Simulation summary

Crystal & System & Method & Remark & Result \\
\hline
low-density amorphous InGaZnO₄ (4.75 g/cm³) & O atom (bonded to 2 Ga and 1 Zn; 3.02 Å from the defect) at an O vacancy holding two H (charge +2; as one H on metal and a hydroxyl; the missing O was bonded to 2 In and 1 Ga; nearest metals Ga at 1.7 Å, In at 2.0 Å, In at 2.4 Å, Ga at 3.3 Å and Zn at 3.8 Å) & r2SCAN & not checked against measurements; a learned potential made the glass; without the cell's charged background, about 0.2 eV higher per unit of positive charge; with the core hole its sign may differ & initial-state oxygen 1s core-electron binding energy minus its mean value in the film without defects 0.08 eV; O 1s binding energy shift without final-state effects, relative to the same atom in the absence of the defect 0.14 eV \\
amorphous In-Zn-O with In:Zn = 1:1 & O atom (bonded to 1 In and 2 Zn; 2.63 Å from the defect) at an O vacancy holding one H (charge -1; as H on metal; the missing O was bonded to 2 In and 1 Zn; nearest metals In at 1.6 Å, In at 1.8 Å, Zn at 2.3 Å, In at 3.2 Å and In at 3.3 Å) & r2SCAN & not checked against measurements; a learned potential made the glass; the structure isn't a minimum in HSE06; it may ionize in a larger cell; metals trap two of the electrons, and in HSE06 such forms are almost never as stable as charge +1; without the cell's charged background, about 0.2 eV higher per unit of positive charge; with the core hole its sign may differ & initial-state oxygen 1s core-electron binding energy minus its mean value in the film without defects -0.57 eV; O 1s binding energy shift without final-state effects, relative to the same atom in the absence of the defect -0.22 eV \\
In-Ga-Zn oxide (amorphous, 2:1:1 metal atomic ratio) & O atom (bonded to 3 In and 1 Ga; 3.65 Å from the defect) at an O vacancy holding one H (charge +1; as H on metal; the missing O was bonded to 2 In and 1 Ga; nearest metals In at 2.1 Å, In at 2.1 Å, Ga at 2.8 Å, Zn at 3.7 Å and Ga at 3.9 Å) & r2SCAN & not checked against measurements; a learned potential made the glass; includes a lasting rearrangement of the glass; without the cell's charged background, about 0.2 eV higher per unit of positive charge; with the core hole its sign may differ & initial-state oxygen 1s core-electron binding energy minus its mean value in the film without defects -0.21 eV; O 1s binding energy shift without final-state effects, relative to the same atom in the absence of the defect 0.14 eV \\
In-Ga-Zn oxide (amorphous, 2:1:2 metal atomic ratio) & O atom (bonded to 3 In and 1 Zn; to 2 In and 2 Zn without the defect; 2.89 Å from the defect) at an O vacancy (charge +2; the missing O was bonded to 1 In and 3 Zn; nearest metals Zn at 1.8 Å, Zn at 2.7 Å, In at 3.1 Å, Zn at 3.5 Å and Ga at 3.6 Å) & r2SCAN & not checked against measurements; a learned potential made the glass; includes a lasting rearrangement of the glass; without the cell's charged background, about 0.2 eV higher per unit of positive charge; with the core hole its sign may differ & initial-state oxygen 1s core-electron binding energy minus its mean value in the film without defects 0.07 eV; O 1s binding energy shift without final-state effects, relative to the same atom in the absence of the defect -0.12 eV \\
amorphous Ga₂O₃ (a-Ga₂O₃) & O atom (bonded to 3 Ga; 3.88 Å from the defect) at interstitial H (charge +1; as a hydroxyl; nearest metals Ga at 2.4 Å, Ga at 2.5 Å, Ga at 2.6 Å, Ga at 2.7 Å and Ga at 3.2 Å) & r2SCAN & not checked against measurements; a learned potential made the glass; without the cell's charged background, about 0.2 eV higher per unit of positive charge; with the core hole its sign may differ & initial-state oxygen 1s core-electron binding energy minus its mean value in the film without defects 0.25 eV; O 1s binding energy shift without final-state effects, relative to the same atom in the absence of the defect 0.07 eV \\
amorphous In-Ga oxide (In:Ga = 3:1) & O atom (bonded to 3 In and 1 Ga; 2.87 Å from the defect) at interstitial H (charge -1; as a hydroxyl; nearest metals In at 2.7 Å, In at 2.7 Å, In at 2.7 Å, Ga at 2.8 Å and In at 3.2 Å) & r2SCAN & not checked against measurements; a learned potential made the glass; metals trap two of the electrons, and in HSE06 such forms are almost never as stable as charge +1; includes a lasting rearrangement of the glass; without the cell's charged background, about 0.2 eV higher per unit of positive charge; with the core hole its sign may differ & initial-state oxygen 1s core-electron binding energy minus its mean value in the film without defects 0.34 eV; O 1s binding energy shift without final-state effects, relative to the same atom in the absence of the defect 0.11 eV \\
amorphous In-Ga-Zn oxide (In:Ga:Zn = 5:1:6) & O atom (bonded to 4 In; 2.82 Å from the defect) at interstitial H (charge -1; as a hydroxyl; nearest metals In at 2.6 Å, Zn at 2.6 Å, In at 2.7 Å, Zn at 2.7 Å and In at 2.8 Å) & r2SCAN & not checked against measurements; a learned potential made the glass; the structure isn't a minimum in HSE06; it may ionize in a larger cell; metals trap two of the electrons, and in HSE06 such forms are almost never as stable as charge +1; without the cell's charged background, about 0.2 eV higher per unit of positive charge; with the core hole its sign may differ & initial-state oxygen 1s core-electron binding energy minus its mean value in the film without defects -0.02 eV; O 1s binding energy shift without final-state effects, relative to the same atom in the absence of the defect -0.01 eV \\
amorphous In-Ga-Zn oxide (In:Ga:Zn = 1:1:2) & O atom (bonded to 1 In, 1 Ga and 2 Zn; 3.90 Å from the defect) at interstitial H (charge +1; as a hydroxyl; nearest metals Zn at 2.4 Å, Zn at 2.6 Å, Zn at 2.9 Å, In at 2.9 Å and In at 3.4 Å) & r2SCAN & not checked against measurements; a learned potential made the glass; without the cell's charged background, about 0.2 eV higher per unit of positive charge; with the core hole its sign may differ & initial-state oxygen 1s core-electron binding energy minus its mean value in the film without defects 0.90 eV; O 1s binding energy shift without final-state effects, relative to the same atom in the absence of the defect 0.10 eV \\
In-Ga-Zn oxide (amorphous, 2:3:1 metal atomic ratio) & O atom (bonded to 2 Ga and 1 Zn; 2.70 Å from the defect) at an O vacancy holding two H (charge +2; as one H on metal and a hydroxyl; the missing O was bonded to 1 In and 2 Ga; nearest metals Ga at 2.0 Å, In at 2.0 Å, Ga at 2.5 Å, Zn at 3.5 Å and Ga at 3.5 Å) & r2SCAN & not checked against measurements; a learned potential made the glass; without the cell's charged background, about 0.2 eV higher per unit of positive charge; with the core hole its sign may differ & initial-state oxygen 1s core-electron binding energy minus its mean value in the film without defects -0.12 eV; O 1s binding energy shift without final-state effects, relative to the same atom in the absence of the defect 0.44 eV \\
In-Ga-Zn oxide (amorphous, 1:1:4 metal atomic ratio) & O atom (bonded to 1 In and 3 Zn; 2.67 Å from the defect) at an O vacancy (charge +2; the missing O was bonded to 4 Zn; nearest metals Zn at 2.0 Å, Zn at 2.1 Å, Zn at 2.2 Å, Zn at 2.8 Å and Zn at 3.3 Å) & r2SCAN & not checked against measurements; a learned potential made the glass; without the cell's charged background, about 0.2 eV higher per unit of positive charge; with the core hole its sign may differ & initial-state oxygen 1s core-electron binding energy minus its mean value in the film without defects 0.03 eV; O 1s binding energy shift without final-state effects, relative to the same atom in the absence of the defect 0.32 eV \\
orthorhombic Hf0.5Zr0.5O2 between W(001) electrodes with 6.0 more O per nm² & model's only O atom bonded to two W and one Zr in the orthorhombic Hf0.5Zr0.5O2 in a stack & PBEsol on r2SCAN geometries & atoms' shifts narrowly missed their lab check; one small model of the interface; the stack has a lower, rebuilt form; the shift's zero is unsure by a few tenths of an eV & initial-state O 1s binding-energy shift (relative to the mean line 3 to 5.5 Å from the metal in the orthorhombic Hf0.5Zr0.5O2) 0.45 eV \\
In-Ga-Zn oxide (amorphous, 5:1:3 metal atomic ratio) & O atom (bonded to 1 In, 1 Ga and 2 Zn; 2.52 Å from the defect) at an O vacancy (charge 0; the missing O was bonded to 2 In, 1 Ga and 1 Zn; nearest metals In at 1.6 Å, In at 2.0 Å, Zn at 2.5 Å, Ga at 2.8 Å and Zn at 3.6 Å) & r2SCAN & not checked against measurements; a learned potential made the glass; with the core hole its sign may differ & initial-state oxygen 1s core-electron binding energy minus its mean value in the film without defects 0.56 eV; O 1s binding energy shift without final-state effects, relative to the same atom in the absence of the defect 0.29 eV \\
In-Ga-Zn oxide (amorphous, 1:3:2 metal atomic ratio) & O atom (neighbours Ga at 1.83 Å (which has 4 O), Ga at 1.87 Å (4 O), In at 2.30 Å (6 O)), quenched structure 3, no defects & r2SCAN & not checked against measurements; a learned potential made the glass & initial-state oxygen 1s core-electron binding energy minus its mean value in the film without defects 0.00 eV \\
amorphous In-Zn-O with In:Zn = 1:3 & O atom (bonded to 1 In and 3 Zn; 2.82 Å from the defect) at an O vacancy holding two H (charge +2; as one H on metal and a hydroxyl; the missing O was bonded to 1 In and 3 Zn; nearest metals Zn at 2.0 Å, Zn at 2.3 Å, Zn at 2.4 Å, In at 2.4 Å and Zn at 3.2 Å) & r2SCAN & not checked against measurements; a learned potential made the glass; without the cell's charged background, about 0.2 eV higher per unit of positive charge; with the core hole its sign may differ & initial-state oxygen 1s core-electron binding energy minus its mean value in the film without defects 0.20 eV; O 1s binding energy shift without final-state effects, relative to the same atom in the absence of the defect 0.17 eV \\
In-Ga-Zn oxide (amorphous, 1:3:6 metal atomic ratio) & O atom (bonded to 1 In and 3 Zn; 3.85 Å from the defect) at an O vacancy (charge +2; the missing O was bonded to 1 In and 3 Zn; nearest metals Zn at 2.2 Å, In at 2.4 Å, Zn at 2.8 Å, Ga at 3.0 Å and Zn at 3.0 Å) & r2SCAN & not checked against measurements; a learned potential made the glass; without the cell's charged background, about 0.2 eV higher per unit of positive charge; with the core hole its sign may differ & initial-state oxygen 1s core-electron binding energy minus its mean value in the film without defects 0.06 eV; O 1s binding energy shift without final-state effects, relative to the same atom in the absence of the defect 0.03 eV \\
amorphous In-Zn-O with In:Zn = 5:1 & O atom (bonded to 3 In; 3.71 Å from the defect) at an O vacancy (charge +2; the missing O was bonded to 3 In and 1 Zn; nearest metals Zn at 2.5 Å, In at 2.6 Å, In at 2.7 Å, In at 2.7 Å and In at 3.0 Å) & r2SCAN & not checked against measurements; a learned potential made the glass; without the cell's charged background, about 0.2 eV higher per unit of positive charge; with the core hole its sign may differ & initial-state oxygen 1s core-electron binding energy minus its mean value in the film without defects 0.39 eV; O 1s binding energy shift without final-state effects, relative to the same atom in the absence of the defect 0.23 eV \\
In-Ga-Zn oxide (amorphous, 3:1:2 metal atomic ratio) & O atom (bonded to 1 In, 1 Ga and 2 Zn; 2.86 Å from the defect) at an O vacancy (charge 0; the missing O was bonded to 1 In, 1 Ga and 2 Zn; nearest metals Ga at 1.8 Å, Zn at 1.9 Å, Zn at 2.4 Å, In at 2.5 Å and In at 3.4 Å) & r2SCAN & not checked against measurements; a learned potential made the glass; with the core hole its sign may differ & initial-state oxygen 1s core-electron binding energy minus its mean value in the film without defects 0.72 eV; O 1s binding energy shift without final-state effects, relative to the same atom in the absence of the defect 0.11 eV \\
amorphous Ga-Zn-O with Ga:Zn = 1:1 & O atom (bonded to 2 Ga and 1 Zn; 2.96 Å from the defect) (the lower in shift of 2 such) at an O vacancy holding one H (charge +1; as H on metal; the missing O was bonded to 1 Ga and 3 Zn; nearest metals Zn at 1.7 Å, Zn at 1.8 Å, Zn at 2.6 Å, Ga at 3.2 Å and Ga at 3.2 Å) & r2SCAN & not checked against measurements; a learned potential made the glass; includes a lasting rearrangement of the glass; without the cell's charged background, about 0.2 eV higher per unit of positive charge; with the core hole its sign may differ & initial-state oxygen 1s core-electron binding energy minus its mean value in the film without defects 0.12 eV; O 1s binding energy shift without final-state effects, relative to the same atom in the absence of the defect 0.39 eV \\
In-Ga-Zn oxide (amorphous, 4:2:3 metal atomic ratio) & O atom (bonded to 3 In; 2.79 Å from the defect) at an O vacancy holding one H (charge +1; as H on metal; the missing O was bonded to 3 In; nearest metals In at 2.0 Å, In at 2.5 Å, Zn at 2.8 Å, In at 2.9 Å and In at 3.3 Å) & r2SCAN & not checked against measurements; a learned potential made the glass; without the cell's charged background, about 0.2 eV higher per unit of positive charge; with the core hole its sign may differ & initial-state oxygen 1s core-electron binding energy minus its mean value in the film without defects -0.11 eV; O 1s binding energy shift without final-state effects, relative to the same atom in the absence of the defect 0.07 eV \\
amorphous Ga-Zn-O with Ga:Zn = 5:1 & O atom (bonded to 2 Ga and 1 Zn; 2.93 Å from the defect) at interstitial H (charge -1; as H on metal; nearest metals Ga at 1.6 Å, Ga at 2.5 Å, Ga at 2.8 Å, Ga at 3.0 Å and Ga at 3.3 Å) & r2SCAN & not checked against measurements; a learned potential made the glass; usually not the lowest form at this charge; without the cell's charged background, about 0.2 eV higher per unit of positive charge; with the core hole its sign may differ & initial-state oxygen 1s core-electron binding energy minus its mean value in the film without defects -0.83 eV; O 1s binding energy shift without final-state effects, relative to the same atom in the absence of the defect 0.07 eV \\
In-Ga-Zn oxide (amorphous, 2:2:1 metal atomic ratio) & O atom (bonded to 3 Ga; 2.85 Å from the defect) at interstitial H (charge -1; as H on metal; nearest metals In at 1.7 Å, Ga at 2.5 Å, Ga at 2.6 Å, Ga at 3.3 Å and Ga at 3.3 Å) & r2SCAN & not checked against measurements; a learned potential made the glass; the structure isn't a minimum in HSE06; usually not the lowest form at this charge; without the cell's charged background, about 0.2 eV higher per unit of positive charge; with the core hole its sign may differ & initial-state oxygen 1s core-electron binding energy minus its mean value in the film without defects 0.70 eV; O 1s binding energy shift without final-state effects, relative to the same atom in the absence of the defect -0.07 eV \\